Task: estimate the r²SCAN result for Zn_Hf in a-Hf41Si11N48 (averaged over sites) (remark: not checked against measurements; a learned potential made the glass; only 2 sites gave a value; sites were chosen for an easy hop of the host's atom).
Answer: hopping barrier to a neighbouring vacant Hf site 0.23 eV